DFT results

Calculations on the reaction O-H* + MoO2Cl2 → O-MoO2Cl* + HCl at a full inhibitor layer of CF3COOH (bound by CF3COOH + OH* → C2O2F3* + H2O; 3.4 per nm²) on a-SiO2 with an OH site density of 4.1 sites/nm² (10 Pa gas pressure, 1.45 nm² cell) with transition-state theory on r2SCAN+rVV10 (remark: not checked against measurements; one patch of a glass that a learned potential made; the slab has a lower form; with estimated vibrations) yield an Ea(from adsorbed state, 400 °C) in the Arrhenius rate law of 1.26 eV, a log10(ν / s⁻¹) of the reaction out of the adsorbed state at 400 °C of 11.6, a lg(k/s⁻¹) for the reaction starting from the adsorbed state, 400 °C of 2.1, a log10 of the backward rate constant (s⁻¹) at 400 °C of 9.0 and a decadic logarithm of the reaction probability per incident molecule at 400 °C of -11.4.